formula & case & theory & remark & result \\
\hline
amorphous Si$_{3}$N$_{4}$, surface groups: 4.3 NH$_{2}$/nm² + 4.3 NH/nm² & reaction N-[C4H8O]* + Hf(OtBu)4 → N-Hf(OtBu)3* + [C4H8O]OtBu* (Hf(OtBu)4 = tetrakis(tert-butoxo)hafnium) at a full inhibitor layer of butanal (bound by butanal → C4H8O*; 0.9 per nm²), in-plane cell area 1.16 nm² & r2SCAN+rVV10 & not checked against measurements; a higher saddle may lie on the way; an unconfirmed saddle; its edge-sharing tetrahedra may be unusually reactive; one patch of a glass that a learned potential made; the slab has a lower form & energy of the transition state with respect to the separated reactants 1.23 eV \\
amorphous phase of In-Ga-Zn-O with 1:3:2 cation stoichiometry & O atom (bonded to 2 In, 1 Ga and 1 Zn; 3.76 Å from the defect) at interstitial H (charge -1; as a hydroxyl; nearest metals Zn at 2.4 Å, In at 2.7 Å, In at 2.8 Å, Ga at 2.8 Å and Ga at 3.0 Å) & LAK on r2SCAN geometries & such values missed their lab check; a learned potential made the glass; it may ionize in a larger cell; metals trap two of the electrons, and in HSE06 such forms are almost never as stable as charge +1; the sign means little, as η is near 1 & ¹⁷O C_Q -2.86 MHz \\
SbH$_{3}$/Cu(111), clean surface & coverage 1.14 per nm², reacted: split into SbH2 (on Cu) and H (on Cu), 1 Sb-H bond opened & rev-vdW-DF2 & the same calculation in r2SCAN+rVV10 missed its lab check; other products may be lower & energy of reactive adsorption from the gas phase, negative for exothermic adsorption -1.64 eV \\
Mo native oxide, modeled as a-MoO$_{3}$ with 4.1 OH/nm² & reaction [C6H5N]H* + Hf(NMe2)4 → [C6H5N]Hf(NMe2)3* + HNMe2 (Hf(NMe2)4 = tetrakis(dimethylamido)hafnium) at a full inhibitor layer of aniline (bound by aniline + OH* → C6H6N* + H2O; 2.7 per nm²), less one molecule per cell,, in-plane cell area 1.46 nm² & r2SCAN+rVV10 & not checked against measurements; a higher saddle may lie on the way; a structure isn't fully relaxed; from a constrained structure, not a true saddle; its electronic state is in doubt; one patch of a glass that a learned potential made & energy of the transition state with respect to the separated reactants -0.82 eV; reaction barrier from the adsorbed state 1.04 eV \\
dangling bond on an N atom bonded to three Ga, near Si$_{3}$N$_{4}$/polar-Al$_{0.25}$Ga$_{0.75}$N interfaces & 0.9 Å into the Al0.25Ga0.75N from interface 2, the N face, (000-1), of Al0.25Ga0.75N against Si3N4, total charge 0, reaction: N• + H2 → N-H + H & HSE06 hybrid DFT & one path at one site in one model; the released atom ends up bonded, not free; not checked against measurements & E$_{TS}$ relative to neutral DB + H$_{2}$(g) 0.84 eV; final-state energy relative to the isolated neutral dangling bond and gas-phase H$_{2}$ -0.34 eV; reaction energy from isolated reactants to isolated products -0.20 eV \\
an adlayer of tmeda on Si-terminated NiSi2(111) & 1.54 nm² cell, tmeda: tetramethylethylenediamine & RPBE//rev-vdW-DF2 & not checked against measurements; lies above a mixture of thinner and denser layers in rev-vdW-DF2 & coverage-averaged adsorption energy at 2.0/nm², per adsorbate, negative when stable 0.24 eV \\
missing O atom with 2 F atoms added, near the boundary of amorphous HfO$_{2}$ on amorphous InGa$_{3}$Zn$_{2}$O$_{8}$ & d$_{int}$ = 5.8 Å (in a-HfO$_{2}$, from interface #1) & HSE06 hybrid DFT & one site in one model & total spin magnetic moment (q = 0) 0.00 μB \\
SiH$_{3}$-H oxidation at the Si-H bond (oxidant: AcOOH, solvent: water) & one-step oxidation, [etchant] = 1 M, 3 extra explicit H2O & ωB97M-V/SMD//B3LYP-D4 & this method missed its lab check & electronic part (gas phase) of the Gibbs activation barrier at 25 °C 111.8 kJ mol⁻¹; continuum solvation correction ΔΔG_solv to the free-energy barrier at 25 °C -19.9 kJ mol⁻¹; vibrational zero-point term in the activation Gibbs energy at T = 25 °C 2.3 kJ mol⁻¹; thermal enthalpy contribution to the Gibbs free energy of activation at 25 °C -2.7 kJ mol⁻¹; entropy term (-TΔS) of the free energy barrier at 25 °C 45.4 kJ mol⁻¹ \\